DFT results

r²SCAN predicts that interstitial osmium (Osᵢ) diffusion in niobium silicide (NbSi₂) (P6₂22, No. 180) (remark: not checked against measurements) has an activation energy for migration in the [001] direction of 1.77 eV, a migration barrier in all three dimensions of 1.97 eV and a highest saddle-point energy along the Os diffusion path relative to bulk Os of 4.80 eV.
RPBE on r²SCAN geometries gives Ag migration by the vacancy mechanism in Mo2C (Pbcn) (on Mo's site, paired with a vacancy of Mo, axes a < c < b) (remark: not checked against measurements; activation energies built on it missed their lab check) a migration barrier in all three dimensions of 2.97 eV and a maximum saddle-point energy of the dopant-moving jumps, with the lowest dopant–vacancy pair as zero of 1.24 eV.